First-principles data

Task: estimate the PBEsol+DMFT result for Ti2Fe3Al in P4/mmm (on the lattice of V2Fe3Al).
Answer: largest paramagnetic-state d-shell local moment at long times 0.192 μB, maximum instantaneous local moment of a d shell 1.622 μB and quasiparticle mass renormalization 1.294